Crystal; Space group; Functional; Mobility of electrons from a full-matrix-element calculation [cm²/(V s)]
ErAlO3; Pnma; full matrix elements in PBEsol, on HSE06's bands; 11
bismuth scandium oxide BiScO3; R3c, rhombohedral; full matrix elements in PBEsol, on HSE06's bands; 27